Calculations on the (110) surface of ZrPtSi [F-43m] (10.7 Å film) with DFT (LDA) yield an ionization energy of 3.75 eV.
With PBE+D3(BJ), we obtain for a 2D sheet of monoclinic W₂MoS₃Se₃ [Cm] (layer count 1) (remark: doubtful) an ionization energy of 5.29 eV.
With HSE06@PBE, we obtain for the cubic LiI(110) surface [Fm3̄m] (4.3 Å thick film) an ionization energy of 6.75 eV. As measured, LiI (Fm-3m) has an ionisation energy of 7.3 eV (photoemission threshold).
Calculations on the trigonal ordered ZnSe₀.₅Te₀.₅(112̄0) surface [P3m1] (8.3 Å thick film) with RPBE yield an ionization energy of 5.47 eV.